NbWS3Se [P3m1, #156], P(Se) defect (site 1 of 2), 25% P-doped / BEEF-vdW / D(E) averaged from about 0.4 eV below to about 0.4 eV above EF 0.496 states/eV per atom
NaLi2Rh3S6 [R-3, #148] / RPA@r2SCAN / enthalpy of mixing ΔH_mix from the P-3m1 end members LiRhS2 and NaRhS2 15.97 meV/atom
Nb2Au [P4/nmm, #129] / HSE06 (remark: doubtful: it includes the strain energy of another functional's geometry) / formation energy from the elements -0.13 eV/atom
MnAl(101) [I41/amd, #141], 6.6 Å thick film / r2SCAN / D(E) averaged from about 0.2 eV below to about 0.2 eV above EF 0.572 states/eV per atom / spin polarisation of the electronic states near the Fermi level -36.03 % / maximum local spin moment 3.825 μ_B
AlIn2Se3 [P1, #1], 2D sheet, layer count 1 / MACE-MPA-0+D3(BJ) (machine-learned potential) / cleavage energy Ecl 0.24 J/m²
BaPdGe3, (100)-oriented slab, thickness ≈ 9 Å / HSE06 / calculated band-gap energy 0.00 eV
SrMg2Rh2 [I4/mmm, #139], Li(Mg) defect, substitution level 1/10 / SOGGA (remark: doubtful: it includes the strain energy of another functional's geometry) / substitution energy 1.01 eV
Ba3SiCl2 [Immm, #71], neutral V(Si) defect, 30-atom cell, chemical potentials of the pure elements / PBEsol / E_form 0.92 eV
MgTa2N4 [Cmcm, #63], S(N) defect (next to 2 Mg and 2 Ta), substitution level 1/24 / r2SCAN / cell length a 3.019 Å / cell parameter along the b axis 9.983 Å / c 10.57 Å / doped-site bond distance d_avg, averaged over the 4 nearest neighbours 2.391 Å / ΔV_atom/V_atom 2.412 %
VPdS2(11-20) [P-6m2, #187], 7.7 Å thick film / PBEsol / surface energy per unit area 1.23 J/m²
Sc2Ge2Te5 [R3m, #160] / r2SCAN / D(E) averaged from about 0.4 eV below to about 0.4 eV above EF 0.182 states/eV per atom
Fr2AsOF5 [I4mm, #107] / HISS / calculated band-gap energy 6.11 eV